Simulation summary

[transition-state theory on rev-vdW-DF2//r²SCAN+rVV10] clean Ru(0001), reaction C8H18O3P* + H2O → OctPO3H2 + OH* at a full inhibitor layer of octylphosphonic acid (bound by OctPO3H2 → PC8H18O3* + ½ H2; 5.7 per nm²), in-plane cell area 1.57 nm², pressure of the gas 10 Pa (remark: r2SCAN+rVV10 missed its lab check on layers' densities and losses; a higher saddle may lie on the way; other bonds change too): log10 of the reverse rate constant in s⁻¹ (250 °C) = 12.2, log10 of the reaction probability per collision (250 °C) = -26.8
[transition-state theory on optB88-vdW//r²SCAN+rVV10] clean Mo(110), reaction C3H10NSi* → CH3* + C2H7NSi* at a full inhibitor layer of hexamethyldisilazane (bound by SiMe3(NHSiMe3) → SiC3H10N* + SiC3H9*; 1.3 per nm²), in-plane cell area 1.54 nm² (remark: r2SCAN+rVV10 missed its lab check on layers' densities and losses; the products may lie far above their lowest places; with estimated vibrations): log10 of the reverse rate constant in s⁻¹ (250 °C) = 0.4
[transition-state theory on optB88-vdW//r²SCAN+rVV10] clean (100) surface of TiN, reaction [C4H9S]* + WOCl4 → Cl* + [C4H9S]WOCl3* at a full inhibitor layer of butanethiol (bound by BuSH → C4H9S* + ½ H2; 5.6 per nm²), less one molecule per cell,, in-plane cell area 1.78 nm², pressure of the gas 10 Pa (remark: not checked against measurements; from a constrained structure, not a true saddle; other bonds change too; the reference layer relaxed to a lower form; the top may be a constrained point on the way into the layer; with estimated vibrations): log10 of the reverse rate constant in s⁻¹ (400 °C) = 5.2
[transition-state theory on rev-vdW-DF2//r²SCAN+rVV10] clean W(110), reaction C4H12NSi* → CH3* + C3H9NSi* at a full inhibitor layer of bis(dimethylamino)dimethylsilane (bound by SiMe2(NMe2)2 → SiC4H12N* + C2H6N*; 1.3 per nm²), in-plane cell area 1.48 nm² (remark: r2SCAN+rVV10 missed its lab check on layers' densities and losses; the products may lie far above their lowest places; with estimated vibrations): log10 of the reverse rate constant in s⁻¹ (250 °C) = 10.5
[transition-state theory on optB88-vdW//r²SCAN+rVV10] surface-hydroxylated (-111)-oriented monoclinic HfO₂ carrying 2.3 terminally bound and 2.3 bridged OH per nm², reaction MoCl5 → MoCl4* + Cl*, in-plane cell area 1.31 nm², pressure of the gas 10 Pa (remark: r2SCAN+rVV10 missed its lab check on sticking probabilities; a higher saddle may lie on the way; an unconfirmed saddle; from a constrained structure, not a true saddle; other bonds change too; the saddle covers only part of the step; the saddle may be that of another motion): log10 of the reverse rate constant in s⁻¹ (250 °C) = 6.7
[transition-state theory on optB88-vdW//r²SCAN+rVV10] clean Cu(111), reaction C8H17S* + H2 → OctSH + H* at a full inhibitor layer of 1-octanethiol (bound by OctSH → C8H17S* + ½ H2; 6.1 per nm²), in-plane cell area 1.48 nm², pressure of the gas 10 Pa (remark: r2SCAN+rVV10 missed its lab check on layers' densities and losses; a higher saddle may lie on the way): log10 of the reverse rate constant in s⁻¹ (250 °C) = 10.0, log10 of the reaction probability per collision (250 °C) = -20.0
[transition-state theory on HSE06-D3(BJ)//r²SCAN+rVV10] amorphous Al₂O₃ (7.2 OH/nm²) after O-H* + RuCp2 → O-Ru(C₅H₅)* + CpH, reaction Ru(C5H5)* + H2 → RuH(C5H5)* + H* (with that H on an atom that held the fragment), in-plane cell area 1.11 nm², pressure of the gas 10 Pa (remark: not checked against measurements; one patch of a glass that a learned potential made; the slab has a lower form): log10 of the reverse rate constant in s⁻¹ (250 °C) = 7.0